Calculations on Co2Au3In3 (P3m1, No. 156) (-1.5% uniaxial strain along [0001]) with r²SCAN+rVV10 yield a calculated energy gap of 0.00 eV.
Calculations on InScF6 (P-3m1, No. 164) (on the lattice of YScF6) with GGA-PBE yield an electron effective mass of 0.59 m0.
With PET-OMat-S (machine-learned potential), we obtain for Mn2CoAuSb2 (R3m, No. 160) (remark: without LO-TO splitting) a maximum zone-center phonon frequency (no LO-TO splitting) of 240 cm⁻¹.
Calculations on RbGaH4 (I-4m2) (+4.5% shear strain between [001] and [110]) with HSE06@PBE yield a calculated smallest valence-to-conduction band gap at the same k-point of 4.954 eV.
With GGA-PBEsol, we obtain for Hf7V (P-6m2, No. 187) (remark: doubtful) an average volume per atom of 20.6 Å³/atom.
With r²SCAN, we obtain for CdZnTe2 (P3m1) an elastic stiffness constant C33 of 87.95 GPa, an elastic stiffness constant C44 of 15.28 GPa, a Hill-averaged Poisson ratio of 0.317, a vL (polycrystal) of 3.460 km s⁻¹, a polycrystalline shear wave velocity of 1.791 km s⁻¹ and an elastic-constant Debye temperature TD of 188.8 K.
With SevenNet-l3i5 (machine-learned potential), we obtain for Pt4CuAl10 (I4/mmm) a ΔEf of -0.78 eV atom⁻¹.
With GGA-PBEsol, we obtain for Ag6InSn (P4/mmm, No. 123) (-2% uniaxial strain along [001]) an average volume per atom of 17.9 Å³/atom.
Calculations on Hf2SC MAX phase with GGA-PBEsol yield a volumetric mass density of 11.44 g/cm³, an average distance from each atom to its closest neighbor of 2.368 angstrom, a unit-cell edge length a of 3.351 angstrom, a unit-cell edge length c of 11.97 angstrom and an average of the 3 shortest interatomic distances from the Hf site of 2.279 angstrom. In experiments on it, a = 3.36, c = 11.99 Å (MAX phase).
Calculations on ordered Ta0.5Nb0.5C (Pmmn, No. 59) with SevenNet-l3i5 (machine-learned potential) yield an average volume per atom of 11.4 Å³/atom.
With revPBE, we obtain for NbW2MoSi8 (P2/m, No. 10) a D(E) averaged from about 0.4 eV below to about 0.4 eV above EF of 0.208 states/eV per atom.
Calculations on A-site-ordered perovskite BaLaCo2O6 with r²SCAN yield an average volume per atom of 11.6 Å³/atom.